Calculated properties

1. (101)-oriented PrRhAl surface in Pnma, orthorhombic: the study of adsorption in HSE06+D4 (starting from r²SCAN's structures) adsorption energy of Cl by HSE06+D4 -2.57 eV
2. VFe14Ge in Pm-3m, cubic: r2SCAN bulk modulus 163 GPa
3. (001)-oriented LuPt surface in Pnma, orthorhombic: r2SCAN surface energy 1.40 J/m2
4. Lu4InN3 in P6_3/mmc, hexagonal: r2SCAN density 10.97 g/cm³, energy above competing phases 11 meV/atom, cohesive energy 5.92 eV/atom, states at Fermi level 0.20 per eV per atom
5. CoNbO4 in C2/m: r²SCAN+rVV10 net magnetic moment 0.00 μB/atom
6. (11-20)-oriented MgScGaO4 surface in R3m, rhombohedral: r2SCAN surface energy 1.38 J/m2
7. Fe2Co2Ge in R-3m, rhombohedral: r2SCAN density 8.63 g/cm³, energy above competing phases 54 meV/atom, cohesive energy 4.66 eV/atom, states at Fermi level 0.44 per eV per atom
8. Co6Si2B in Imm2: r2SCAN formation energy -0.24 eV/atom
9. RbSbS2 in P-1: HSE06 calculated band gap 2.69 eV
10. BaCuS3 in P2_1/c, monoclinic: r2SCAN net magnetic moment 0.00 μB/atom
11. Mg8Cd8OTe3Se12 in C2, (100) surface: r2SCAN surface energy 0.62 J/m2
12. LiPd2Sb2 in C2/m, monoclinic: r2SCAN shear modulus 35 GPa, Young's modulus 92 GPa
13. Mg6GeO8 in Fm-3m, cubic: r²SCAN+rVV10 calculated band gap 5.14 eV
14. Ag8GaAl7S16 in I-4, tetragonal: r2SCAN formation energy -0.88 eV/atom
15. Sb2AsSe2 in C2/m, monoclinic: r2SCAN calculated band gap 0.24 eV
16. Mg2Cd3In6 in P-1, triclinic, interstitial F: r2SCAN (remark: for that concentration alone) binding energy of one added F atom 4.12 eV
17. Sc7GaAl24N32 in Cmm2: r²SCANh calculated band gap 4.17 eV
18. zircon-type YAsO4 in I4_1/amd, tetragonal: HSE06 energy to give off O2 4.58 eV per molecule, mass that the first step gives off as O2 17.6 %
19. Ba2Zn in I4/mmm, tetragonal: vdW-DF3-opt2 density 4.59 g/cm³, energy above competing phases -11 meV/atom, states at Fermi level 1.16 per eV per atom
20. Bi2(SeO3)2(SeO4) in C2/c, monoclinic: r2SCAN depth of the self-trapped electron's level 3.89 eV, electron self-trapping energy 1.80 eV, self-trapping energy of an electron on a metal or metalloid 0.00 eV
21. UPtGa in P-62m: r2SCAN largest atomic moment 2.24 μB, magnetisation 0.00 T, size of the spin polarisation at Fermi level 0.00 %, lead of parallel spins over the best other order -33 meV per magnetic atom; vs expt.: saturation moment per atom = 0.4 μB (Fe2P type, polycrystal, 4.2 K, spontaneous moment)
22. (111)-oriented CaIn2S4 surface in Pnma, orthorhombic: r²SCAN+rVV10 surface energy 0.78 J/m2
23. HfMoSi in P-62m, hexagonal: r2SCAN bulk modulus 190 GPa
24. SrNi3 in R-3m, rhombohedral: r2SCAN (remark: the magnetic order is undecided) net magnetic moment 0.27 μB/atom